Relaxed structures from a DFT study of BaF2 (Fm-3m); fluorite-type structure, in shear on (001) along [100]

They can include metastable forms, forms that only their symmetry keeps from distorting, and reference structures, such as a clean host or a free molecule. Many lattices were held, and may come from another functional.

The crystal (BaF2), relaxed in r2SCAN with its shear strain held at 1.4% and its other strains free:
{"group": "Immm", "cell": {"a": 4.349, "b": 4.411, "c": 6.194}, "sites": [["Ba", "2a", 0, 0, 0], ["F", "4j", 0, 0.5, 0.2485]]}

The crystal (BaF2), relaxed in r2SCAN with its shear strain held at 3.5% and its other strains free:
{"group": "C2/m", "cell": {"a": 6.193, "b": 6.195, "c": 4.304, "beta": 133.97}, "sites": [["Ba", "2a", 0, 0, 0], ["F", "4h", 0, 0.2538, 0.5]]}

The crystal (BaF2), relaxed in r2SCAN with its shear strain held at 7% and its other strains free:
{"group": "C2/m", "cell": {"a": 6.183, "b": 6.204, "c": 4.228, "beta": 132.84}, "sites": [["Ba", "2a", 0, 0, 0], ["F", "4h", 0, 0.2575, 0.5]]}

The crystal (BaF2), relaxed in r2SCAN with its shear strain held at 10.5% and its other strains free:
{"group": "C2/m", "cell": {"a": 6.166, "b": 6.216, "c": 4.152, "beta": 131.62}, "sites": [["Ba", "2a", 0, 0, 0], ["F", "4h", 0, 0.2611, 0.5]]}

The crystal (BaF2), relaxed in r2SCAN with its shear strain held at 14% and its other strains free:
{"group": "C2/m", "cell": {"a": 6.142, "b": 6.232, "c": 4.077, "beta": 130.3}, "sites": [["Ba", "2a", 0, 0, 0], ["F", "4h", 0, 0.2645, 0.5]]}

The crystal (BaF2), relaxed in r2SCAN with its shear strain held at 17.5% and its other strains free:
{"group": "C2/m", "cell": {"a": 6.108, "b": 6.251, "c": 4.005, "beta": 128.84}, "sites": [["Ba", "2a", 0, 0, 0], ["F", "4h", 0, 0.2678, 0.5]]}

The crystal (BaF2), relaxed in r2SCAN with its shear strain held at 21% and its other strains free:
{"group": "C2/m", "cell": {"a": 6.061, "b": 6.273, "c": 3.937, "beta": 127.2}, "sites": [["Ba", "2a", 0, 0, 0], ["F", "4h", 0, 0.2708, 0.5]]}

The crystal (BaF2), relaxed in r2SCAN with its shear strain held at 24.5% and its other strains free:
{"group": "C2/m", "cell": {"a": 5.999, "b": 6.296, "c": 3.873, "beta": 125.35}, "sites": [["Ba", "2a", 0, 0, 0], ["F", "4h", 0, 0.2734, 0.5]]}

The crystal (BaF2), relaxed in r2SCAN with its shear strain held at 28% and its other strains free:
{"group": "C2/m", "cell": {"a": 5.921, "b": 6.319, "c": 3.815, "beta": 123.28}, "sites": [["Ba", "2a", 0, 0, 0], ["F", "4h", 0, 0.2756, 0.5]]}

The crystal (BaF2), relaxed in r2SCAN with its shear strain held at 31.5% and its other strains free:
{"group": "C2/m", "cell": {"a": 5.829, "b": 6.342, "c": 3.763, "beta": 121.01}, "sites": [["Ba", "2a", 0, 0, 0], ["F", "4h", 0, 0.2777, 0.5]]}

The crystal (BaF2), relaxed in r2SCAN with its shear strain held at 35% and its other strains free:
{"group": "C2/m", "cell": {"a": 5.726, "b": 6.366, "c": 3.716, "beta": 118.6}, "sites": [["Ba", "2a", 0, 0, 0], ["F", "4h", 0, 0.2795, 0.5]]}

The crystal (BaF2), relaxed in r2SCAN with its shear strain held at 42% and its other strains free:
{"group": "C2/m", "cell": {"a": 5.508, "b": 6.412, "c": 3.633, "beta": 113.58}, "sites": [["Ba", "2a", 0, 0, 0], ["F", "4h", 0, 0.2833, 0.5]]}

The crystal (BaF2), relaxed in r2SCAN with its shear strain held at 45.5% and its other strains free:
{"group": "C2/m", "cell": {"a": 5.395, "b": 6.435, "c": 3.594, "beta": 111.0}, "sites": [["Ba", "2a", 0, 0, 0], ["F", "4h", 0, 0.2857, 0.5]]}

The crystal (BaF2), relaxed in r2SCAN with its shear strain held at 38.5% and its other strains free:
{"group": "C2/m", "cell": {"a": 5.619, "b": 6.39, "c": 3.671, "beta": 116.14}, "sites": [["Ba", "2a", 0, 0, 0], ["F", "4h", 0, 0.2816, 0.5]]}

The crystal (BaF2), relaxed in PBEsol with its shear strain held at 1.4% and its other strains free:
{"group": "Immm", "cell": {"a": 4.31, "b": 4.371, "c": 6.139}, "sites": [["Ba", "2a", 0, 0, 0], ["F", "4j", 0, 0.5, 0.2486]]}

The crystal (BaF2), relaxed in PBEsol with its shear strain held at 3.5% and its other strains free:
{"group": "C2/m", "cell": {"a": 6.138, "b": 6.14, "c": 4.266, "beta": 133.97}, "sites": [["Ba", "2a", 0, 0, 0], ["F", "4h", 0, 0.2536, 0.5]]}

The crystal (BaF2), relaxed in PBEsol with its shear strain held at 7% and its other strains free:
{"group": "C2/m", "cell": {"a": 6.131, "b": 6.147, "c": 4.191, "beta": 132.85}, "sites": [["Ba", "2a", 0, 0, 0], ["F", "4h", 0, 0.2572, 0.5]]}

The crystal (BaF2), relaxed in PBEsol with its shear strain held at 10.5% and its other strains free:
{"group": "C2/m", "cell": {"a": 6.117, "b": 6.156, "c": 4.118, "beta": 131.64}, "sites": [["Ba", "2a", 0, 0, 0], ["F", "4h", 0, 0.2606, 0.5]]}

The crystal (BaF2), relaxed in PBEsol with its shear strain held at 14% and its other strains free:
{"group": "C2/m", "cell": {"a": 6.098, "b": 6.169, "c": 4.047, "beta": 130.34}, "sites": [["Ba", "2a", 0, 0, 0], ["F", "4h", 0, 0.2638, 0.5]]}

The crystal (BaF2), relaxed in PBEsol with its shear strain held at 17.5% and its other strains free:
{"group": "C2/m", "cell": {"a": 6.07, "b": 6.183, "c": 3.979, "beta": 128.88}, "sites": [["Ba", "2a", 0, 0, 0], ["F", "4h", 0, 0.2668, 0.5]]}

The crystal (BaF2), relaxed in PBEsol with its shear strain held at 21% and its other strains free:
{"group": "C2/m", "cell": {"a": 6.034, "b": 6.201, "c": 3.915, "beta": 127.3}, "sites": [["Ba", "2a", 0, 0, 0], ["F", "4h", 0, 0.2696, 0.5]]}

The crystal (BaF2), relaxed in PBEsol with its shear strain held at 24.5% and its other strains free:
{"group": "C2/m", "cell": {"a": 5.988, "b": 6.219, "c": 3.855, "beta": 125.55}, "sites": [["Ba", "2a", 0, 0, 0], ["F", "4h", 0, 0.2716, 0.5]]}

The crystal (BaF2), relaxed in PBEsol with its shear strain held at 28% and its other strains free:
{"group": "C2/m", "cell": {"a": 5.927, "b": 6.237, "c": 3.804, "beta": 123.58}, "sites": [["Ba", "2a", 0, 0, 0], ["F", "4h", 0, 0.2736, 0.5]]}

The crystal (BaF2), relaxed in PBEsol with its shear strain held at 31.5% and its other strains free:
{"group": "C2/m", "cell": {"a": 5.857, "b": 6.255, "c": 3.757, "beta": 121.47}, "sites": [["Ba", "2a", 0, 0, 0], ["F", "4h", 0, 0.2751, 0.5]]}

The crystal (BaF2), relaxed in PBEsol with its shear strain held at 35% and its other strains free:
{"group": "C2/m", "cell": {"a": 5.781, "b": 6.274, "c": 3.716, "beta": 119.26}, "sites": [["Ba", "2a", 0, 0, 0], ["F", "4h", 0, 0.2764, 0.5]]}

The crystal (BaF2), relaxed in PBEsol with its shear strain held at 42% and its other strains free:
{"group": "C2/m", "cell": {"a": 5.617, "b": 6.312, "c": 3.651, "beta": 114.59}, "sites": [["Ba", "2a", 0, 0, 0], ["F", "4h", 0, 0.2784, 0.5]]}

The crystal (BaF2), relaxed in PBEsol with its shear strain held at 45.5% and its other strains free:
{"group": "C2/m", "cell": {"a": 5.535, "b": 6.329, "c": 3.627, "beta": 112.2}, "sites": [["Ba", "2a", 0, 0, 0], ["F", "4h", 0, 0.279, 0.5]]}

The crystal (BaF2), relaxed in PBEsol with its shear strain held at 38.5% and its other strains free:
{"group": "C2/m", "cell": {"a": 5.702, "b": 6.293, "c": 3.683, "beta": 116.95}, "sites": [["Ba", "2a", 0, 0, 0], ["F", "4h", 0, 0.2774, 0.5]]}

The crystal (BaF2), relaxed in RPBE with the lattice free:
{"group": "Fm-3m", "cell": {"a": 6.359}, "sites": [["Ba", "4a", 0, 0, 0], ["F", "8c", 0.25, 0.25, 0.25]]}

The crystal (BaF2), relaxed in RPBE with its shear strain held at 1.4% and its other strains free:
{"group": "Immm", "cell": {"a": 4.466, "b": 4.528, "c": 6.359}, "sites": [["Ba", "2a", 0, 0, 0], ["F", "4j", 0, 0.5, 0.2492]]}

The crystal (BaF2), relaxed in RPBE with its shear strain held at 3.5% and its other strains free:
{"group": "C2/m", "cell": {"a": 6.359, "b": 6.36, "c": 4.42, "beta": 133.97}, "sites": [["Ba", "2a", 0, 0, 0], ["F", "4h", 0, 0.2522, 0.5]]}

The crystal (BaF2), relaxed in RPBE with its shear strain held at 7% and its other strains free:
{"group": "C2/m", "cell": {"a": 6.36, "b": 6.364, "c": 4.346, "beta": 132.88}, "sites": [["Ba", "2a", 0, 0, 0], ["F", "4h", 0, 0.2545, 0.5]]}

The crystal (BaF2), relaxed in RPBE with its shear strain held at 10.5% and its other strains free:
{"group": "C2/m", "cell": {"a": 6.361, "b": 6.368, "c": 4.277, "beta": 131.73}, "sites": [["Ba", "2a", 0, 0, 0], ["F", "4h", 0, 0.2563, 0.5]]}

The crystal (BaF2), relaxed in RPBE with its shear strain held at 14% and its other strains free:
{"group": "C2/m", "cell": {"a": 6.363, "b": 6.376, "c": 4.212, "beta": 130.51}, "sites": [["Ba", "2a", 0, 0, 0], ["F", "4h", 0, 0.2579, 0.5]]}

The crystal (BaF2), relaxed in RPBE with its shear strain held at 17.5% and its other strains free:
{"group": "C2/m", "cell": {"a": 6.364, "b": 6.384, "c": 4.153, "beta": 129.22}, "sites": [["Ba", "2a", 0, 0, 0], ["F", "4h", 0, 0.2593, 0.5]]}

The crystal (BaF2), relaxed in RPBE with its shear strain held at 21% and its other strains free:
{"group": "C2/m", "cell": {"a": 6.366, "b": 6.393, "c": 4.1, "beta": 127.84}, "sites": [["Ba", "2a", 0, 0, 0], ["F", "4h", 0, 0.2605, 0.5]]}

The crystal (BaF2), relaxed in RPBE with its shear strain held at 24.5% and its other strains free:
{"group": "C2/m", "cell": {"a": 6.364, "b": 6.405, "c": 4.053, "beta": 126.36}, "sites": [["Ba", "2a", 0, 0, 0], ["F", "4h", 0, 0.2609, 0.5]]}

The crystal (BaF2), relaxed in RPBE with its shear strain held at 28% and its other strains free:
{"group": "C2/m", "cell": {"a": 6.364, "b": 6.418, "c": 4.014, "beta": 124.81}, "sites": [["Ba", "2a", 0, 0, 0], ["F", "4h", 0, 0.2611, 0.5]]}

The crystal (BaF2), relaxed in RPBE with its shear strain held at 31.5% and its other strains free:
{"group": "C2/m", "cell": {"a": 6.364, "b": 6.432, "c": 3.982, "beta": 123.2}, "sites": [["Ba", "2a", 0, 0, 0], ["F", "4h", 0, 0.2606, 0.5]]}

The crystal (BaF2), relaxed in RPBE with its shear strain held at 35% and its other strains free:
{"group": "C2/m", "cell": {"a": 6.366, "b": 6.45, "c": 3.958, "beta": 121.54}, "sites": [["Ba", "2a", 0, 0, 0], ["F", "4h", 0, 0.2598, 0.5]]}

The crystal (BaF2), relaxed in RPBE with its shear strain held at 42% and its other strains free:
{"group": "C2/m", "cell": {"a": 6.384, "b": 6.496, "c": 3.928, "beta": 118.21}, "sites": [["Ba", "2a", 0, 0, 0], ["F", "4h", 0, 0.2566, 0.5]]}

The crystal (BaF2), relaxed in RPBE with its shear strain held at 45.5% and its other strains free:
{"group": "C2/m", "cell": {"a": 6.401, "b": 6.523, "c": 3.92, "beta": 116.57}, "sites": [["Ba", "2a", 0, 0, 0], ["F", "4h", 0, 0.2546, 0.5]]}

The crystal (BaF2), relaxed in RPBE with its shear strain held at 38.5% and its other strains free:
{"group": "C2/m", "cell": {"a": 6.375, "b": 6.47, "c": 3.939, "beta": 119.89}, "sites": [["Ba", "2a", 0, 0, 0], ["F", "4h", 0, 0.2585, 0.5]]}
